Calculated properties

Calculations on LiAg2Cd in Fm-3m with PET-MAD-S 1.6 (machine-learned potential) yield an enthalpy of formation of -0.16 eV/atom.